Simulation summary

We ran r2SCAN on a Zn atom (bonded to 3 O; 3.43 Å from the defect) at interstitial H (charge -1; as H on metal; nearest metals In at 1.7 Å, Zn at 3.0 Å, Ga at 3.2 Å, Zn at 3.4 Å and Zn at 3.5 Å) in InGaZnO4 quenched into the amorphous state at 270 K ps⁻¹ (remark: not checked against measurements; a learned potential made the glass; usually not the lowest form at this charge; without the cell's charged background, about 0.2 eV higher per unit of positive charge; with the core hole its sign may differ) and found that its initial-state Zn 1s binding-energy shift (relative to its element's mean in the defect-free film) is 0.26 eV and its initial-state Zn 1s binding-energy shift (relative to the same atom without the defect) is 0.06 eV.
When gaseous MoOBr4⁻ (doublet, anion of: tetrabromooxomolybdenum) is calculated with ωB97X-D3(BJ), the zero-point energy is 0.191 eV, the lowest harmonic wavenumber is 27 cm-1 and the highest harmonic wavenumber is 1119 cm-1.